According to SevenNet-l3i5 (machine-learned potential), As3Co2Cu2Lu2P in C2 (remark: doubtful: the cell and its end members may not have kept one structure) has an E_mix (ref. LuCuCoP2 and LuCuCoAs2, both I-4m2) of -5.310 meV atom⁻¹. According to SOGGA, AsCo2Cu2Lu2P3 in C2 (remark: doubtful: it includes the strain energy of another functional's geometry) has an E_mix (ref. LuCuCoP2 and LuCuCoAs2, both I-4m2) of 6.753 meV atom⁻¹.